Simulation summary

tetragonal NaCd2GaO4 (I-42m) | r2SCAN+rVV10 (remark: doubtful: it relaxed to a cell whose proportions differ from the given one's by over 8%) | CBM effective mass: 0.23 m_e